Calculated properties

elpasolite Rb₂NaCoF₆, (110) facet, slab thickness = 6.1 Å / r2SCAN / surface formation energy: 0.38 J/m²
HfTaSi (Ima2), (010) facet, slab thickness = 12.6 Å / PBEsol / surface formation energy: 3.20 J/m²
Ga₂AlN₃ (Imm2), (010) facet, slab thickness = 14.2 Å / PBE (remark: doubtful: it includes the strain energy of another functional's geometry) / surface formation energy: 1.78 J/m²
PtNiSi (F4̄3m), (110) facet, slab thickness = 5.9 Å / PBE / surface formation energy: 1.40 J/m²
omega-phase Zr, (0001) facet, slab thickness = 8.3 Å / rVV10 (remark: doubtful: it includes the strain energy of another functional's geometry) / surface formation energy: 2.22 J/m² [experiment: Zr (α (hcp), P63/mmc): mean surface energy 1.9 J/m²]
rutile HfO₂, (001) facet, slab thickness = 6.4 Å / revPBE / surface formation energy: 1.38 J/m²
γ-SnF2 (P41212), (001) surface, 10.3 Å film / PET-OMAD-S (machine-learned potential) / surface formation energy: 0.19 J/m²
CoNi (R3̄m), (101̄0) facet, slab thickness = 4.2 Å / EAM (force field) / surface formation energy: 2.14 J/m²